DFT results

Q: What does N12-SX give for a (100)-oriented LaIrPtSi2 surface [P4/nmm] (6.3-Å-thick slab) (remark: doubtful: it includes the strain energy of another functional's geometry)?
A: The surface energy is 1.98 J/m².

Q: What does rSCAN give for a (11-20)-oriented CuH surface [P6_3mc] (4.2-Å-thick slab) (remark: doubtful: it includes the strain energy of another functional's geometry)?
A: The surface energy is 0.63 J/m².

Q: What does PET-OMAD-S (machine-learned potential) give for the (001) surface of Pd3Ag2S [P4132] (7.2 Å film)?
A: The surface energy is 1.05 J/m².

Task: estimate the DFT (PBEsol) result for a (010)-oriented Cd2HgSSe2 surface [Cmc2_1] (11.0-Å-thick slab).
Answer: surface energy 0.27 J/m²